Computed values

- LiLu2AgMg8S12 in C2, monoclinic: r2SCAN meta-GGA total magnetic moment per atom 0.00 μ_B/atom